First-principles data

GLLB-SC run on Cs₃Sb₇ [R3c] finished: calculated band gap in GLLB-SC = 2.37 eV